DFT results

Calculations on the MgBa$_{2}$TeO$_{6}$(100) surface (space group Fm$\bar{3}$m, cubic) (top layer O, then 2 Ba, from the bulk band edges) with r2SCAN yield an ionisation energy of 4.2 eV.
Calculations on the strontium diselenite(001) surface (space group P$\bar{1}$, triclinic) (top layer O, then Se, from the bulk band edges) with HSE06 yield an ionisation energy of 7.5 eV.
With r2SCAN+U, we obtain for the FeZnAg$_{2}$F$_{7}$ weberite(101) surface (top layer 2 F, then 2 F and AgZn$_{2}$Fe, from the bulk band edges) an ionisation energy of 6.6 eV.
Calculations on the y-yttrium pyrosilicate(001) surface (top layer 2 O, then Si, from the bulk band edges) with r2SCAN yield an ionisation energy of 8.4 eV.
Calculations on the brownmillerite GaMnSr$_{2}$O$_{5}$(110) surface (top layer a half layer of Mn, then SrO, from the bulk band edges) with HSE06 yield an ionisation energy of 5.2 eV.
Calculations on the (010) surface of TmTaO4 (space group P2/c) (ending in 2 O over Tm, from the bulk band edges) with HSE06 (remark: 4f levels left out) yield an ionisation energy of 8.8 eV.
Calculations on the (101) surface of Ca3AlP3 (space group Pnma) (ending in Ca (out of CaP) over P (out of CaP) and Ca, from the bulk band edges) with HSE06 yield an ionisation energy of 3.3 eV.
With HSE06, we obtain for the zinc aluminum selenide(100) surface (space group I$\bar{4}$, tetragonal) (top layer a half layer of Se, then ZnAl$_{2}$, from the bulk band edges) an ionisation energy of 7.4 eV.
With r2SCAN+rVV10, we obtain for the BeZnTe$_{2}$(101) surface (space group I$\bar{4}$2d, tetragonal) (top layer a half layer of Te, then Zn, from the bulk band edges) an ionisation energy of 5.9 eV.
Calculations on the Bi$_{2}$Sr$_{5}$O$_{2}$(001) surface (space group P4/mmm, tetragonal) (top layer a half layer of Bi, then 2 Sr, from the bulk band edges) with HSE06 yield an ionisation energy of 5.5 eV.
With HSE06, we obtain for the (01-12) surface of SrCaF4 (space group R-3m) (ending in 2 F over SrCa, from the bulk band edges) an ionisation energy of 9.3 eV.
With HSE06, we obtain for the C$_{8}$H$_{16}$FeN$_{4}$Na$_{2}$O$_{4}$S$_{2}$(10$\bar{1}$) surface (space group P2$_{1}$/c, monoclinic) (top layer 2 H (out of 3 H), then CH, a half layer of H$_{6}$O$_{4}$N$_{2}$, S, CN, C$_{2}$H, 3 H, Na$_{2}$Fe, H (out of 3 H) and CH, from the bulk band edges) an ionisation energy of 6.1 eV.
Calculations on the C$_{2}$H$_{10}$Ga$_{2}$Ge$_{4}$N$_{2}$O$_{12}$($\bar{1}$11) surface (space group P$\bar{1}$, triclinic) (top layer Ga, then O, from the bulk band edges) with r2SCAN+rVV10 yield an ionisation energy of 8.0 eV.
Calculations on the (100) surface of Ba2YAlO5 (space group P21/c) (ending in O over Ba, from the bulk band edges) with HSE06 yield an ionisation energy of 6.7 eV.
With r2SCAN, we obtain for the Ba$_{3}$P$_{6}$O$_{6}$N$_{8}$(10$\bar{1}$0) surface (space group P$\bar{3}$, trigonal) (top layer P, then O, from the bulk band edges) an ionisation energy of 5.1 eV.
Calculations on the BeSiAsP(110) surface (space group Cc, monoclinic) (top layer a half layer of As, then Be, from the bulk band edges) with r2SCAN yield an ionisation energy of 5.1 eV.
Calculations on the GaAgSeS(101) surface (space group I2$_{1}$2$_{1}$2$_{1}$, orthorhombic) (top layer Se, then Ga, from the bulk band edges) with HSE06 yield an ionisation energy of 6.3 eV.
Calculations on the barium orthothiophosphate(0001) surface (space group P$\bar{3}$m1, trigonal) (top layer Ba, then 3 S, from the bulk band edges) with HSE06 yield an ionisation energy of 4.7 eV.
With r2SCAN+rVV10, we obtain for the SnSr$_{3}$S$_{4}$(100) surface (space group I4/mmm, tetragonal) (top layer SnSr3S4, then SnSr3S4, from the bulk band edges) an ionisation energy of 3.6 eV.
Calculations on the (11-2) surface of La5Ta2O12 (space group C2/m) (ending in O over TaO4, from the bulk band edges) with r2SCAN yield an ionisation energy of 2.6 eV.
Calculations on the RuMgLa$_{2}$O$_{6}$(10$\bar{1}$1) surface (space group R$\bar{3}$, rhombohedral) (top layer Mg, then O, from the bulk band edges) with r2SCAN yield an ionisation energy of 2.0 eV.
With HSE06, we obtain for the (100) surface of IrSb2 (space group P21/c) (ending in Sb over Ir, from the bulk band edges) an ionisation energy of 4.8 eV.
Calculations on the AgBSe$_{2}$(001) surface (space group P$\bar{1}$, triclinic) (top layer Se, then Se and B, from the bulk band edges) with HSE06 yield an ionisation energy of 5.7 eV.
Calculations on the Li$_{2}$SeO$_{4}$·H$_{2}$O(20$\bar{1}$) surface (space group P2$_{1}$, monoclinic) (top layer 2 H (out of O2H2), then O (out of O2H2), O, LiO, LiSe, H2O (out of O2H2), 2 O, 2 O (out of O2H2) and LiSe, from the bulk band edges) with HSE06 yield an ionisation energy of 8.5 eV.